Calculations on an isolated sheet of Al₄InGaSe₆ with PBE+D3(BJ) (remark: doubtful: it includes the strain energy of another functional's geometry) yield a mixing energy relative to isostructural In₅GaSe₆ and Al₅GaSe₆ sheets of -3.801 meV per atom.